Computed values

an As vacancy near the interface of pseudomorphic Al0.25Ga0.75As on GaAs(001), 5.0 Å into the Al0.25Ga0.75As from interface 1, at a site bonded to 1 Al + 3 Ga; r2SCAN (remark: one site in one model; shallow levels aren't counted; the defect moves or rebonds away from this site; includes a wider rearrangement of the stack); charge state with minimum formation energy at the GaAs VBM 1 e; most stable defect charge when the Fermi energy is at the bottom of the GaAs conduction band -3 e